Calculated properties

We ran r2SCAN on LaGd₃Cd₁₂ intermetallic in P6̄m2 and found that its net magnetic moment is 1.40 μB per atom.
When a (100)-oriented surface of Ni₂Cu intermetallic in C2/c (t_film = 9.5 Å) is calculated with HSE06 (remark: doubtful: the cells may be in different spin or electronic states, so their differences needn't come from the stated change), the net magnetic moment is 0.63 μB per atom.
When a two-dimensional crystal of vanadium cadmium chloride V₂CdCl₆ in C2/m (2-layer) is calculated with r2SCAN (remark: not the ground state), the net magnetic moment is 0.67 μB per atom.
We ran LDA on a (101)-oriented surface of Sc₃CoCu₂ intermetallic in P4/mmm (t_film = 9.0 Å) and found that its net magnetic moment is 0.00 μB per atom.
When LaY3Ni14 in R3m is calculated with r2SCAN, the net magnetic moment is 0.19 μB per atom.
When the (311) surface of L12 CrPt3 in Pm-3m (5.8 Å film) is calculated with PBEsol, the net magnetic moment is 0.72 μB per atom.
We ran HISS on a (101)-oriented surface of copper zirconium fluoride Cu₂ZrF₈ in I422 (t_film = 4.7 Å) and found that its net magnetic moment is 0.18 μB per atom.
We ran LDA on a (110)-oriented surface of NbFe₂In intermetallic in Fm3̄m (t_film = 6.4 Å) and found that its net magnetic moment is 0.64 μB per atom.
When a thin (001)-oriented layer of Pt₅Ni₄ intermetallic (around 8 Å thick, {210} surface in the parent cubic setting) is calculated with LDA, the net magnetic moment is 0.41 μB per atom.
When Y₄Co₃Ga intermetallic in Pmm2 is calculated with AM05, the net magnetic moment is 0.12 μB per atom.
We ran PBEsol+SOC on Fe₃RhCo₂ intermetallic in P4/mmm and found that its net magnetic moment is 2.15 μB per atom.
We ran BEEF-vdW on a (110)-oriented surface of TiVFeCo intermetallic in F4̄3m (t_film = 8.2 Å) and found that its net magnetic moment is 0.12 μB per atom.